* InAlB2N4 (P3m1): MACE-MPA-0 (machine-learned potential) bulk modulus K 213 GPa
* Ga₂AlN₂P (Imm2), +0.5% biaxial strain in the (010) plane: r2SCAN meta-GGA longest Ga bond length in the first coordination shell 2.035 Å, relative change in the (010) interplanar spacing -0.262 %
* Ba2SrFe3O9 (P-3m1), +1.5% shear strain between [11-20] and [1-100]: r²SCAN+rVV10 (remark: doubtful: the cells may differ in a second way, such as a distortion that only some of them made, so their differences needn't come from the stated change) density of states within about 0.4 eV of the Fermi energy 0.143 states/eV per atom, spin polarisation of the electronic states near the Fermi level 35.30 %, largest on-site spin moment 3.338 Bohr magnetons
* magnesium molybdenum fluoride (MgMoF₆) (P3̄1c), +0.8% biaxial strain in the (0001) plane: HSE06 hybrid DFT calculated energy band gap 2.22 eV
* Ag2InGaO4 (P312): HSE06 hybrid DFT calculated energy band gap 1.81 eV
* ordered SnSSe₀.₅Te₀.₅ (P2₁/m): PET-OMat-S (machine-learned potential) (remark: doubtful: it relaxed to a cell whose proportions differ from the given one's by over 8%) bulk modulus K 12 GPa
* TaFeN4 (P21212): r2SCAN meta-GGA density ρ 9.058 g cm⁻³, mean nearest-neighbor separation 1.604 Å, cell length a 4.015 Å, unit-cell parameter b 4.649 Å, c lattice constant 5.752 Å, mean distance between the tantalum site and the 6 closest atoms 2.106 Å
* yttrium copper silver oxide (Y₂CuAgO₄) (P6̄m2): r2SCAN meta-GGA cell length a 3.516 Å, c lattice constant 11.89 Å, density ρ 5.389 g cm⁻³, mean nearest-neighbor separation 2.022 Å
* MnPtNi₄ intermetallic (Cmmm): DFT (PBEsol) net spin moment 1.01 μB per atom
* Sn3Ge2Si (P3m1), +1.5% biaxial strain in the (0001) plane: GFN1-xTB (tight binding) E(ε) − E(0) 3.390 meV atom⁻¹, mean biaxial stress (tension positive) 1.215 GPa
* Zr₄AuC₂As (P6̄m2): vdW-DF2 calculated energy band gap 0.00 eV
* calcium magnesium zinc nitride (Ca₂MgZnN) (P4/mmm): SOGGA formation energy per atom -0.45 eV/atom